Calculated properties

Formula & Space group & observed & Theory & Incompressibility [GPa] \\
\hline
MoW$_{2}$S$_{8}$O & Cmmm, #65 & - & PET-MAD-S 1.6 (machine-learned potential) & 90 \\
ordered Sn$_{0.375}$Si$_{0.625}$ & P$\bar{4}$3m, #215 & - & DFT-PBE & 62 \\
Mo$_{3}$TiN$_{2}$ & Imm2, #44 & - & PET-MAD-S 1.6 (machine-learned potential) & 254 \\
Cd$_{4}$Mg$_{2}$SeTe$_{5}$ & Cm, #8 & - & MACE-MPA-0+D3(BJ) (machine-learned potential) & 39 \\
ordered GeTe$_{0.25}$S$_{0.75}$ & R3m, #160 & - & DFT-PBEsol & 35 \\
K$_{9}$Te$_{3}$HF$_{2}$ & P$\bar{3}$m1, #164 & - & PET-MAD-S 1.6 (machine-learned potential) & 21 \\
GaW$_{4}$S$_{8}$ & F$\bar{4}$3m, #216 & - & PET-OMat-S (machine-learned potential) & 88 \\
Ga$_{4}$In$_{4}$As$_{3}$P$_{5}$ & Amm2, #38 & - & PET-OMAD-S+D3(BJ) (machine-learned potential) & 70 \\
CdInAlO4 & R3m & - & DFT-PBE & 151 \\
Si3Ge & P-4m2 & - & WC & 88 \\
TiMn2Sn & Ama2 & - & MACE-MPA-0 (machine-learned potential) & 77 \\
CuAu-ordered copper gallium selenide & - & CuGaSe2 (chalcopyrite, I-42d): bulk modulus 71 GPa & DFT (LDA) & 76 \\
ordered Ge$_{1.5}$Si$_{1.5}$N$_{4}$ & Cc, #9 & - & SevenNet-0 (machine-learned potential) & 182 \\
Ni$_{2}$Pt$_{2}$CoFe$_{5}$ & Pmm2, #25 & - & PET-OMat-S (machine-learned potential) & 130 \\
Sn$_{2}$ZrTiS$_{8}$ & C2/m, #12 & - & PET-OMat-S (machine-learned potential) & 38 \\
Zn4Se2STe & Pmm2 & - & Stillinger-Weber (force field) & 83 \\